First-principles data

A Ru atom (bonded to 10 C) of intact adsorbed Ru(EtCp)2 on bare Cu2O(111) (coverage 0.81 per nm²) was studied in r2SCAN+rVV10 (remark: another termination may be more stable; the surface is metastable, as it has a lower form), where its smallest bonded Ru–C distance equals 2.16 Å, its longest Ru-C bond distance equals 2.20 Å and its height above the topmost non-hydrogen atom of the adsorbate-free surface equals 3.6 Å.